Computed values

Ga2Sb2NP3 (P3m1)
functional: PET-OMat-S (machine-learned potential)
lowest optical-branch frequency at the BZ center (negative for an imaginary mode): -25.82 cm-1

K5HF4 (R-3m)
functional: PET-MAD-S 1.6 (machine-learned potential)
G_Hill: 18.77 GPa
VRH Young's modulus: 46.36 GPa
elastic stiffness c11: 53.26 GPa
elastic stiffness c12: 14.71 GPa
elastic stiffness c13: 19.53 GPa
elastic stiffness c33: 48.12 GPa

LiY2Cu2 (P4/mbm), at 8 GPa
functional: DFT (r2SCAN)
change in cell volume: -10.77 %

selenium trioxide (SeO3) (Cmcm)
functional: rev-vdW-DF2
remark: doubtful
hole eff. mass (directional harmonic avg.): 3.183 m0

YNi2B2 (Fddd)
functional: hybrid DFT (HSE06)
DOS near E_F (about ±0.2 eV): 0.367 states/eV per atom

Sr2HfNbS6 (P4/mmm)
functional: DFT (PBEsol)
atomic volume: 22.8 Å³/atom

Nb5Ir (Cmmm)
functional: MACE-MPA-0 (machine-learned potential)
compression modulus: 224 GPa

Ti2Ag3Al3 (Pmmm)
functional: DFT (LDA)
remark: doubtful: it includes the strain energy of another functional's geometry
enthalpy of formation: -0.20 eV per atom